DFT results

[DD-RSH-CAM] Al3InP4 (P-43m, #215), Ni_Al center, an ordered alloy: distance from the Ni atom to its nearest neighbour, P (charge +1) = 2.40 Å, displacement of the Ni atom from the lattice site (charge +1) = 0.13 Å, distance from the Ni atom to its nearest neighbour, P (charge 0) = 2.39 Å, displacement of the Ni atom from the lattice site (charge 0) = 0.01 Å, distance from the Ni atom to its nearest neighbour, P (charge -1) = 2.40 Å, displacement of the Ni atom from the lattice site (charge -1) = 0.09 Å